- NpS [#221]: r2SCAN meta-GGA density of states within about 0.4 eV of the Fermi level 1.237 states/eV per atom, spin polarisation near the Fermi level 92.76 %, largest spin moment on one atom 4.158 μB [experiment: NpS (NaCl type, Fm-3m): ordered moment 0.9 μB (for Np)]
- CaMg6Zn6 [#191]: r²SCAN+D3(BJ)-ATM density of states within about 0.4 eV of the Fermi level 0.281 states/eV per atom
- HfSnPtS6 [P312]: r²SCAN+rVV10+SOC computed smallest direct gap 1.660 eV
- ordered GaP0.875As0.125 [#42], Se replacing P (SeP) (site 3 of 3), 1 in 14: r2SCAN meta-GGA (remark: doubtful) substitution energy 0.92 eV
- YRuZn4 [#216], neutral Y-on-Zn antisite defect (YZn), 24-atom cell: r2SCAN meta-GGA mean outward shift of the defect site's first shell of neighbours 0.139 Å, largest shift of a host atom 0.159 Å
- NdOs4P12 skutterudite: GGA-PBEsol density of states within about 0.4 eV of the Fermi level 0.689 states/eV per atom, spin polarisation near the Fermi level 37.93 %, largest spin moment on one atom 3.151 μB
- Nb3AgHg [#42]: r2SCAN meta-GGA volume 18.3 Å³ per atom
- Pd6Ge2S [P-62m], (10-10) surface, 6.0 Å film: HSE12s work function 4.75 eV
- PdNi4Cu4(110) surface [#139], 10.7 Å film: HISS computed band gap 0.00 eV
- YMn6Ga2Sn4 [#191], Pb replacing Sn (PbSn) (8-fold site), 1 in 12: PBEsol+DMFT largest lasting moment of a d shell in the paramagnet 2.399 μB, largest instantaneous moment of a d shell 2.914 μB
- CsRbHCl [#160]: GGA-PBEsol shear modulus (Hill average) 7.12 GPa, Young's modulus (Hill average) 17.92 GPa, elastic constant C11 19.94 GPa, elastic constant C12 7.24 GPa, elastic constant C13 8.99 GPa
- Nb5C2(110) surface [#15], 10.0 Å film: TASK density of states within about 0.2 eV of the Fermi level 0.466 states/eV per atom
- Sc3RuPt2(10-10) surface [#164], 3.9 Å film: GAM density of states within about 0.2 eV of the Fermi level 0.665 states/eV per atom
- V4AuSiC2(11-20) surface [#187], 5.8 Å film: r2SCAN meta-GGA density of states within about 0.2 eV of the Fermi level 0.818 states/eV per atom
- SnPtSe4 [#164], Al replacing Pt (AlPt), 12.5% Al: rVV10 density of states within about 0.4 eV of the Fermi level 0.216 states/eV per atom
- ordered W0.5Mo0.5, slab model of the (100) surface, about 8 Å thick, with Nb for the outermost Mo: rev-vdW-DF2 density of states within about 0.2 eV of the Fermi level 0.866 states/eV per atom